Pb2FeH6 in #225 was studied in PBEsol (remark: without LO-TO splitting), where its highest phonon wavenumber at q = 0 (without LO–TO splitting) equals 1619 1/cm.
Mg5Ru4In in #123 was studied in PBEsol (remark: without LO-TO splitting), where its highest phonon wavenumber at q = 0 (without LO–TO splitting) equals 406 1/cm.
Within r2SCAN, AuCuBrI in #156 (remark: without LO-TO splitting) is found to have a highest phonon wavenumber at q = 0 (without LO–TO splitting) of 176 1/cm.
Within MACE-MPA-0 (machine-learned potential), Nb2Ru in #164 (remark: without LO-TO splitting) is found to have a highest phonon wavenumber at q = 0 (without LO–TO splitting) of 236 1/cm.